Simulation summary

Compound & Case & Functional & Remark & Result \\
\hline
oxygen adatom on oxygen-precovered ruthenium (10$\bar{1}$5) (8.9 × 10¹⁴ preadsorbed atoms/cm²) & supercell area of 1.35 nm² & rev-vdW-DF2 & the layer rearranges into a higher form than its reference, and a lower one may exist; the search may have missed a lower arrangement of the layer & adsorbate net charge from Bader charge analysis -0.77 e; work function shift upon adsorption 0.04 eV; top harmonic vibrational frequency of the adsorbed species 541 cm-1 \\
CH$_3$CHOH adsorbed on the Cu(111) surface & - & rev-vdW-DF2 & - & adsorbate net charge from Bader charge analysis -0.18 e; Δφ on adsorption at 0.9 nm² per adsorbate -0.54 eV; top harmonic vibrational frequency of the adsorbed species 3548 cm-1 \\
GaN(0001) with three F for every four top Ga atoms and adsorbed NH$_3$ & intact molecule, surface coverage 0.95 nm^-2 & r2SCAN+rVV10 & the slab has an unscreened polarization field; a bond of the surface opens & Q$_{Bader}$(adsorbate), net 0.22 e; change in vacuum level on adsorption -0.14 eV \\
H$_2$S precursor or reactant on an unpassivated cubic TaN (100) surface, distorted & intact molecule, surface coverage 0.65 nm^-2 & r2SCAN+rVV10 & the thin slab distorts; the surface is metastable, as it has a lower form; at best metastable, as a reacted form is lower in r2SCAN+rVV10 & Q$_{Bader}$(adsorbate), net 0.01 e; Δφ upon adsorption -0.25 eV \\
NH3 adsorbed on fluorinated anatase TiO2(001), with 4.7 terminal F per nm² & intact molecule, surface coverage 0.78 nm^-2 & r2SCAN+rVV10 & the real surface's reconstruction is left out & Q$_{Bader}$(adsorbate), net 0.15 e; change in vacuum level on adsorption -0.87 eV \\
CCCC adsorbed on the Mo(110) surface & - & rev-vdW-DF2 & - & adsorbate net charge from Bader charge analysis -2.26 e; Δφ on adsorption at 1.12 nm² per adsorbate 0.15 eV; top harmonic vibrational frequency of the adsorbed species 1414 cm-1 \\
InMe3 adsorbed on fluorinated bixbyite In2O3(111), with 3.4 bridging F per nm² & intact molecule, surface coverage 0.56 nm^-2 & r2SCAN+rVV10 & partly dissociated, with a bond stretched by over 18%; at best metastable, as a reacted form is lower in r2SCAN+rVV10; a bond of the surface opens & Q$_{Bader}$(adsorbate), net 0.35 e; change in vacuum level on adsorption -0.86 eV \\
Ti(CH3)CpCl2 adsorbed on Al-terminated Al3Ti(110) & - & rev-vdW-DF2 & - & adsorbate net charge from Bader charge analysis -1.88 e; Δφ on adsorption at 1.4 nm² per adsorbate -0.16 eV; top harmonic vibrational frequency of the adsorbed species 3137 cm-1 \\
TiCl$_4$* on diamond(100)-2×1 with singly H-terminated dimer atoms & intact molecule, surface coverage 0.99 nm^-2 & r2SCAN+rVV10 & the gap nearly closes, so it's sensitive to the cell and method & Q$_{Bader}$(adsorbate), net -0.02 e; change in vacuum level on adsorption 0.09 eV \\
CHNH$_2$ on Co/Si-terminated CoSi$_2$(110) & - & rev-vdW-DF2 & - & adsorbate net charge from Bader charge analysis -0.65 e; Δφ on adsorption at 1.21 nm² per adsorbate -0.75 eV; top harmonic vibrational frequency of the adsorbed species 3447 cm-1 \\
acetylacetone (enol) adsorbed on hydroxylated β-Ga2O3(010), with 5.8 terminal OH and 5.8 bridging OH per nm² & intact molecule, surface coverage 0.73 nm^-2 & r2SCAN+rVV10 & at best metastable, as a reacted form is lower in r2SCAN+rVV10 & Q$_{Bader}$(adsorbate), net 0.04 e; change in vacuum level on adsorption -0.74 eV \\
Mo(cyclo[CCHCHCHCHCH])(C6H6) adsorbed on Mo/N-terminated β-Mo2N(001) & - & rev-vdW-DF2 & - & adsorbate net charge from Bader charge analysis -1.54 e; Δφ on adsorption at 1.62 nm² per adsorbate -0.44 eV; top harmonic vibrational frequency of the adsorbed species 3069 cm-1 \\
adsorbed CHOH on Ni–Si-terminated NiSi(010) (lattice constants ordered b < a < c) & - & rev-vdW-DF2 & - & adsorbate net charge from Bader charge analysis -1.22 e; Δφ on adsorption at 1.16 nm² per adsorbate -0.23 eV; top harmonic vibrational frequency of the adsorbed species 3409 cm-1 \\
Ti(NMe2)4 adsorbed on β-Si3N4(0001) with 6.0 NH2 and 6.0 NH per nm² & intact molecule, surface coverage 0.67 nm^-2 & r2SCAN+rVV10 & - & Q$_{Bader}$(adsorbate), net 0.01 e; change in vacuum level on adsorption -0.08 eV \\
Al(CH$_2$CHCH$_2$)Cl on Al/Ir-terminated IrAl(110) & - & rev-vdW-DF2 & - & adsorbate net charge from Bader charge analysis 0.49 e; Δφ on adsorption at 1.02 nm² per adsorbate -0.04 eV; top harmonic vibrational frequency of the adsorbed species 3071 cm-1 \\
imidazole adsorbed on Si(100)-(2×1), with one OH and one H on each dimer, and every OH on the same side of the row & intact molecule, surface coverage 0.85 nm^-2 & r2SCAN+rVV10 & - & Q$_{Bader}$(adsorbate), net 0.07 e; change in vacuum level on adsorption -0.43 eV \\
SiMe3(OH) adsorbed on α-quartz SiO2(0001) with 9.7 geminal silanols per nm² & intact molecule, surface coverage 0.70 nm^-2 & r2SCAN+rVV10 & - & Q$_{Bader}$(adsorbate), net 0.03 e; change in vacuum level on adsorption -0.31 eV \\
GaEt3 adsorbed on bare NiAl(110) & coverage 1.08 per nm², intact & r2SCAN+rVV10 & at best metastable, as a reacted form is lower in r2SCAN+rVV10 & Q$_{Bader}$(adsorbate), net -0.56 e; Δφ upon adsorption -0.64 eV \\
C$_2$H$_4$ on a (2×2)-O overlayer at fcc hollows on Ir(111), θ_O = 1/4 ML & intact molecule, surface coverage 0.98 nm^-2 & r2SCAN+rVV10 & - & Q$_{Bader}$(adsorbate), net 0.09 e; Δφ upon adsorption -0.55 eV \\
Si(OEt)4 adsorbed on bare monoclinic HfO2(-111) & intact molecule, surface coverage 0.76 nm^-2 & r2SCAN+rVV10 & - & Q$_{Bader}$(adsorbate), net 0.11 e; change in vacuum level on adsorption -1.12 eV \\
Ti(cyclo[CCHCHCHCH])(N(CH3)2)3 adsorbed on Si-terminated C54-TiSi2(111) & - & rev-vdW-DF2 & the surface itself rearranges & adsorbate net charge from Bader charge analysis -0.84 e; Δφ on adsorption at 1.82 nm² per adsorbate -1.41 eV; top harmonic vibrational frequency of the adsorbed species 3139 cm-1 \\
cyclo[CCH(O)CHCHCH] adsorbed on Rh(211) & - & rev-vdW-DF2 & - & adsorbate net charge from Bader charge analysis -0.74 e; Δφ on adsorption at 1.07 nm² per adsorbate -0.51 eV; top harmonic vibrational frequency of the adsorbed species 3072 cm-1 \\
atomic Cl adsorbed on Al-terminated θ-CuAl2(001) precovered with 10.9 N per nm² & supercell area of 1.46 nm² & rev-vdW-DF2 & the surface itself rearranges; may include a further rebuilding of the surface & adsorbate net charge from Bader charge analysis -0.84 e; work function shift upon adsorption 0.35 eV; top harmonic vibrational frequency of the adsorbed species 243 cm-1 \\
CH$_3$ on hydroxylated α-Al$_2$O$_3$(0001) with 15.3 bridging OH per nm² & intact molecule, surface coverage 0.73 nm^-2 & r2SCAN+rVV10 & - & Q$_{Bader}$(adsorbate), net 0.00 e; change in vacuum level on adsorption 0.01 eV; unsigned net spin moment of the adsorbate by Hirshfeld population analysis 0.95 μ_B \\